DFT results

Formula & Symmetry & Case & Method & Zero-phonon line (ZPL) for electron capture at q = 0 [eV] & E_rel (e⁻ capture at q = 0) [eV] & Average vibrational quantum for electron capture by a centre of charge 0 [meV] & Lower bound on the Huang–Rhys factor S for electron capture in charge state 0 & Classical energy barrier to non-radiative electron capture by the defect in charge state 0 [eV] & Emission peak energy for radiative electron capture in charge state 0 [eV] \\
\hline
BO₃Pr & Pnma & Be_B defect & r2SCAN with HSE06 band edges & 5.01 & 1.49 & 64 & 23.2 & 2.08 & 3.52 \\